Formula & System & Theory & Remark & Result \\
\hline
an extra Ir atom in amorphous MgAl2O4 & charge 0, mean over cells & r2SCAN & a learned potential made the glass & atoms-in-molecules charge of Ir at the migration TS -0.42 e; total magnetization at the diffusion saddle point 1 μ_B; first-neighbor distance of Ir at the saddle point for migration 1.96 Å; host strain energy at the saddle point of the hop 3.33 eV \\
interstitial Ir atom in organosilicate glass (SiCOH) with CH3:Si = 1:1 & q = +2, average of the lowest-energy sites of the cells & r2SCAN & the glass is a bond-switching model & QB(Ir) 0.72 e; total spin magnetic moment 1 μ_B \\